First-principles data

Task: estimate the hybrid DFT (HSE06) result for Rb$_2$PdCl$_3$I(110) (Amm2, no. 38) (4.1 Å film).
Answer: computed minimum direct band gap 3.216 eV

Task: estimate the r2SCAN+D3(BJ)-ATM result for Sc$_3$P$_2$(010) (Pnma, no. 62) (5.6 Å film).
Answer: computed bandgap energy 0.00 eV

Q: What does optB88-vdW give for Mn$_2$Al (I4/mmm, no. 139)?
A: The electronic density of states near the Fermi level (within about 0.4 eV) is 0.839 states/eV per atom.

Task: estimate the DFT (r2SCAN) result for the Mo$_{\mathrm{Cr}}$ defect in CrPd$_2$Au (P4/mmm, no. 123) (1 in 8).
Answer: lattice parameter a 4.001 Å, c-axis lattice parameter 3.861 Å, average distance from the dopant site to its 12 nearest neighbors 2.765 Å and ΔV$_{atom}$/V$_{atom}$ 0.095 %

Q: What does HSE12+SOC give for a (11-20) film of LaAgPb (about 7 Å thick, with Mg for the outermost Ag)?
A: The computed bandgap energy is 0.00 eV.

Q: What does DFT (PBEsol) give for Ag3InGa3 (P63/mmc)?
A: The volume is 19.1 Å3/atom.

Q: What does hybrid DFT (HSE06) give for the Ta$_{\mathrm{Hf}}$ defect (site 2 of 2) in Hf$_4$GaSnN$_2$ (P$\bar{6}$m2, no. 187) (1 in 16)?
A: The electronic density of states near the Fermi level (within about 0.4 eV) is 0.302 states/eV per atom.

Task: estimate the DFT (PBEsol) result for TaMo(010) (C2/m, no. 12) (6.8 Å film).
Answer: surface energy per unit area 3.07 J m⁻²

Task: estimate the hybrid DFT (HSE06) result for Bi$_2$SSe$_2$(100) (Pnma, no. 62) (11.5 Å film).
Answer: ionization potential 5.79 eV

Task: estimate the DFT (PBEsol) result for the S$_{\mathrm{Br}}$ defect in Cs$_4$Cl$_3$Br (Pm$\bar{3}$m, no. 221) (1 in 4).
Answer: total spin magnetic moment of the cell 1 Bohr magnetons and maximum spin magnetic moment on a single atom 0.829 Bohr magnetons

Task: estimate the DFT (r2SCAN) result for AlGaSiO5 (Cmc21).
Answer: static k value 13.2

Task: estimate the vdW-DF result for In$_2$GaN$_3$(10$\bar{1}$0) (P$\bar{3}$m1, no. 164) (8.3 Å film) (remark: doubtful: it includes the strain energy of another functional's geometry).
Answer: surface energy per unit area 1.65 J m⁻²

Q: What does hybrid DFT (HSE06) give for the V$_{\mathrm{La}}^{0}$ defect (next to 4 Ge and 3 In) in La$_2$InGe (Amm2, no. 38) (28-atom cell)?
A: The electronic density of states near the Fermi level (within about 0.4 eV) is 0.615 states/eV per atom.

Task: estimate the r2SCAN+D3(BJ) result for Ag$_5$Hg$_4$P$_8$Cl$_5$ (C2/m, no. 12).
Answer: computed largest spacing between adjacent energy levels near the Fermi level 1.382 eV and computed energy separation between the highest filled and lowest empty states 1.382 eV

Task: estimate the DFT (PBEsol) result for the V$_{\mathrm{O}}^{0}$ defect (site 1 of 3) in BaSrGa$_4$O$_8$ (Imm2, no. 44) (28-atom cell).
Answer: computed largest spacing between adjacent energy levels near the Fermi level 2.844 eV and computed energy separation between the highest filled and lowest empty states 2.844 eV

Task: estimate the hybrid DFT (HSE06) result for Pt$_4$Ni$_5$(100) (I4/mmm, no. 139) (15.6 Å film) (remark: doubtful: it includes the strain energy of another functional's geometry).
Answer: surface energy per unit area 1.35 J m⁻²

Task: estimate the hybrid DFT (HSE06) result for CuCd$_2$GaS$_4$(010) (Cm, no. 8) (5.8 Å film).
Answer: computed minimum direct band gap 1.999 eV

Q: What does OFR2 give for the Cl$_{\mathrm{Te}}$ defect in Th3P4-type La$_3$Te$_4$ (1 in 16)?
A: The electronic density of states near the Fermi level (within about 0.4 eV) is 0.778 states/eV per atom.

Task: estimate the rVV10 result for BaRhIrSn$_2$ (P4/nmm, no. 129).
Answer: electronic density of states near the Fermi level (within about 0.4 eV) 0.681 states/eV per atom

Q: What does PET-OMat-S (machine-learned potential) give for the Mg$_{\mathrm{Na}}^{0}$ defect in KNaMg$_2$Bi$_2$ (P4mm, no. 99) (24-atom cell, from the pure elements)?
A: The formation enthalpy is 1.08 eV.

Task: estimate the hybrid DFT (HSE06) result for the (100) surface of Sc4CNO2 (I4/mmm) (9.0 Å film).
Answer: WF 2.11 eV

Task: estimate the SOGGA result for In2HgTe2 (P-1).
Answer: electronic density of states near the Fermi level (within about 0.4 eV) 0.357 states/eV per atom

Task: estimate the DFT (PBEsol) result for the Co$_{\mathrm{Cu}}$ defect (4-fold site) in Mn$_3$Cu$_3$Se$_8$ (R$\bar{3}$m, no. 166) (1 in 6) (remark: doubtful).
Answer: electronic density of states near the Fermi level (within about 0.4 eV) 0.602 states/eV per atom, spin polarization near the Fermi level -1.44 %, total spin magnetic moment of the cell 13.98 Bohr magnetons and maximum spin magnetic moment on a single atom 2.675 Bohr magnetons

Task: estimate the r2SCAN+SOC result for the Ge$_{\mathrm{As}}$ defect (next to 4 Ga) in Ga$_5$Al$_3$N$_6$As$_2$ (P3m1, no. 156) (1 in 6) (remark: doubtful).
Answer: energy of substitution 0.34 eV

Q: What does DFT (r2SCAN) give for antifluorite magnesium germanide(110) (11.2 Å film)?
A: The computed minimum direct band gap is 0.523 eV.
In experiments on bulk Mg2Ge (antifluorite, Fm-3m), the smallest direct gap is 1.64 eV (E0 transition at k = 0, tentative assignment, electroreflectance).

Q: What does hybrid DFT (HSE06) give for the (100) surface of AgIn8 (I4/mmm) (19.6 Å film)?
A: The computed bandgap energy is 0.00 eV.

Task: estimate the hybrid DFT (HSE06) result for Sr$_3$GeO(100) (Pnma, no. 62) (10.6 Å film).
Answer: ionization potential 1.99 eV

Q: What does optPBE-vdW give for a slab cut parallel to the (110) plane of Cr$_3$Pd$_2$ (about 8 Å thick, with V for the outermost Cr)?
A: The WF is 4.93 eV.

Task: estimate the DFT (r2SCAN) result for Ga$_2$Al$_3$PAs$_4$(100) (Imm2, no. 44) (8.0 Å film).
Answer: ionization potential 5.52 eV

Q: What does HSE12 give for Li$_4$BaBi$_2$(10$\bar{1}$0) (R$\bar{3}$m, no. 166) (5.6 Å film) (remark: doubtful: the cells may differ in a second way, such as a distortion that only some of them made, so their differences needn't come from the stated change)?
A: The electron affinity χ is 2.31 eV.

Q: What does DFT (r2SCAN) give for Hf$_3$Ir$_2$CuAl$_3$(10$\bar{1}$0) (P$\bar{6}$2m, no. 189) (12.4 Å film)?
A: The WF is 4.17 eV.

Task: estimate the MACE-MPA-0 (machine-learned potential) result for the Rh$_{\mathrm{Mn}}^{0}$ defect in MnRh$_5$Cu$_2$ (I4/mmm, no. 139) (32-atom cell, from the pure elements).
Answer: formation enthalpy 0.56 eV